* C20H26N4O6 (P-1, No. 2): r2SCAN+rVV10 distance between the nearest hydrogen and nitrogen atoms 1.02 Å, distance between the nearest carbon and hydrogen atoms 1.08 Å, distance between the nearest carbon and oxygen atoms 1.23 Å, distance between nearest carbon atoms 1.39 Å
* SnNaSb (P63mc, No. 186): r2SCAN+rVV10 average Bader volume per Na atom 10.9 Å^3, average Bader volume per Sn atom 38.9 Å^3, average Bader volume per Sb atom 43.8 Å^3
* OsAmRa2O6 (Fm-3m, No. 225): DFT-r2SCAN size of the spin moment per americium atom with spin-orbit interaction included 4.89 μB, size of the spin moment per osmium atom with spin-orbit interaction included 1.21 μB, total spin mag. moment incl. SO coupling 2.92 μB per formula unit
* Nb4GaTe8 (R3m, No. 160): r2SCAN+rVV10 shifted to the HSE06 gap refractive index n (λ → ∞) 4.12, high-frequency dielectric constant 16.9, refractive index at 589 nm 3.36, Δn(λ → ∞) 0.100, birefringence at 589 nm 0.110, direct absorption edge (α = 1 μm⁻¹) 0.90 eV
* BiLaGeO5 (Pbca, No. 61): DFT-r2SCAN Bi 6p orbital occupancy per atom 1.4, occupied Bi 6p band centre relative to the VBM -2.95 eV, Ge 4s orbital occupancy per atom 0.5, occupied Ge 4s band centre relative to the VBM -6.30 eV, Ge 4p orbital occupancy per atom 1.0, occupied Ge 4p band centre relative to the VBM -3.45 eV
* AuCuPt2Sc4 (R-3m, No. 166): DFT-r2SCAN modulus of elasticity in shear 39.9 GPa, modulus of elasticity in tension 108 GPa, Poisson's ratio σ 0.36, density ρ 9.61 g/cm^3, hydrostatic bulk modulus 126 GPa, A_U 0.22
* C4H18B12 (C2/c, No. 15): r2SCAN+rVV10 electron band mass 8.40 m0
* Pd2GdCeP2 (P-3m1, No. 164): DFT-HSE06 calculated band-gap energy 0.0 eV
* Fr5TlCl6 (C2/m): r2SCAN+rVV10 mean Bader charge on francium atoms 0.86 e, mean Bader charge on thallium atoms 0.73 e, mean Bader charge on chlorine atoms -0.84 e
* Cu2Mg3 (R-3, No. 148): DFT-r2SCAN optical absorption per unit volume of a small spherical particle in water between 400 and 700 nm 10 μm²/μm³, optical absorption per unit volume of a small spherical particle in water between 700 and 1350 nm 1.3 μm²/μm³
* ReN2 (P21/c, No. 14): DFT-r2SCAN calculated band-gap energy 0.0 eV
* SrIn2P4O14 (C2/c, No. 15): DFT-r2SCAN In 5s orbital occupancy per atom 0.5, occupied In 5s band centre relative to the VBM -6.29 eV, In 5p orbital occupancy per atom 0.7, occupied In 5p band centre relative to the VBM -4.64 eV, P 3p orbital occupancy per atom 1.1, occupied P 3p band centre relative to the VBM -5.15 eV